## LuNiGa₅ (space group P4/mmm), biaxial ε_∥ = +4.5%, (001) plane
HSE12s results
calculated band gap: 0.00 eV